{"compound": "HgCdO2", "space_group": "C2/m", "system": "holes", "method": "r2SCAN + SOC", "remark": "The undoped crystal's own electrons and holes change the coefficient by 10 μV/K or more up to 10¹⁸ per cm³ at 900 K, and the second set's often at heavier doping and lower temperature too. Those values hang on the gap, and on giving electrons and holes the same relaxation time. r2SCAN usually makes a gap too narrow. HSE06 gives these bands a gap of 1.97 eV", "thermopower S with 1e+18 carriers/cm³ at room temperature [μV K⁻¹]": 712, "thermopower S with 1e+19 carriers/cm³ at room temperature [μV K⁻¹]": 515, "thermopower S with 1e+20 carriers/cm³ at room temperature [μV K⁻¹]": 321, "thermopower S with 1e+21 carriers/cm³ at room temperature [μV K⁻¹]": 148}